Crystal & Space group & Method & Magnon bandwidth W from a fit to the energies of magnetic configurations [meV] & Weiss constant from a fit to ordered spin states [K] & Spin-wave velocity vsw from exchange constants fitted to different magnetic orders [km s⁻¹] & MFA antiferromagnetic transition temperature T_N by energy-mapping analysis [K] & expt. \\
\hline
potassium ferrite & I-42d, No. 122 & r2SCAN+U fit to orders & 127 & -1283 & 38.2 & 1227 & - \\
cubic perovskite potassium manganese chloride & - & r2SCAN+U fit to orders & 16 & -193 & 7.0 & 156 & KMnCl3 (tetragonal): Curie-Weiss temperature -122 K \\
hematite (iron(III) oxide) & - & r2SCAN+U fit to orders & 110 & -1040 & 33.3 & 1023 & Curie-Weiss temperature -2000 K (hematite) \\
Cu2CoCl4 & I-42m & r2SCAN+U fit to orders & 0.000 & -2 & 0.3 & 2 & - \\